With r2SCAN meta-GGA, we obtain for Cs3VO3(O2) in P2_12_12_1, no. 19 a V/N of 22.7 Å3/atom.
Calculations on MgW2N4 in Pnnm, no. 58 with r2SCAN meta-GGA yield a V/N of 11.2 Å3/atom.
With r2SCAN meta-GGA, we obtain for Rh2Ge3O9 in C2/c, no. 15 a V/N of 9.9 Å3/atom.
Calculations on Li2ZnSe2 in Pmm2, no. 25 with r²SCAN+rVV10 yield a V/N of 19.6 Å3/atom.
Calculations on AlSiTe3 in R-3, no. 148 with HSE06+D3 yield a V/N of 26.7 Å3/atom.
Calculations on Li2Al7O2N6F in I-4m2, no. 119 with r2SCAN meta-GGA yield a V/N of 10.3 Å3/atom.
With r2SCAN meta-GGA, we obtain for La7Al8ThO24 in R32, no. 155 a V/N of 10.9 Å3/atom.
With r²SCAN+rVV10, we obtain for Sb2P2TeO8(PO4)2(P2O7) in R-3, no. 148 a V/N of 12.4 Å3/atom.
With r2SCAN meta-GGA, we obtain for La3GaTe6 in Cmc21 a V/N of 36.5 Å3/atom.
Calculations on Ba3Al12S20 in Pmn2_1, no. 31 with r2SCAN meta-GGA yield a V/N of 23.2 Å3/atom.
With r2SCAN meta-GGA, we obtain for Ag2Al6AsP3S4 in Pm, no. 6 a V/N of 21.2 Å3/atom.
Calculations on Tb2MoSi2 in C2/m with r2SCAN meta-GGA yield a V/N of 20.6 Å3/atom.
Calculations on AgTi2O5 in Cmcm, no. 63 with r2SCAN meta-GGA yield a V/N of 12.3 Å3/atom.
Calculations on ordered Sn0.25Ge0.75Te in R-3m, no. 166 with r²SCAN+rVV10 yield a V/N of 30.1 Å3/atom.
With r²SCAN+D4, we obtain for SbAs7S6 in Pm, no. 6 a V/N of 27.7 Å3/atom.
With r2SCAN meta-GGA, we obtain for CaYScO4 in Pnma, no. 62 a V/N of 12.6 Å3/atom.
Calculations on Hf7IO16 in P1, no. 1 (NM calculation) with r2SCAN meta-GGA yield a V/N of 11.5 Å3/atom.
Calculations on MoGeSi in P4/mmm, no. 123 with r2SCAN meta-GGA yield a V/N of 14.2 Å3/atom.
With r²SCAN+rVV10, we obtain for HgZnSi2As4 in I-4, no. 82 a V/N of 22.4 Å3/atom.
Calculations on LaHf2Os2 in I4/mmm, no. 139 with r2SCAN meta-GGA yield a V/N of 22.4 Å3/atom.
With r²SCAN+rVV10, we obtain for I-Cu2WS4 a V/N of 21.0 Å3/atom.
Calculations on CsSc3Zr2N6 in P-3m1, no. 164 with r2SCAN meta-GGA yield a V/N of 13.5 Å3/atom.
With r2SCAN meta-GGA, we obtain for Pa3As4 in I-43d, no. 220 a V/N of 22.7 Å3/atom.
With r2SCAN meta-GGA, we obtain for Ag5AlS4 in I-4, no. 82 a V/N of 19.8 Å3/atom.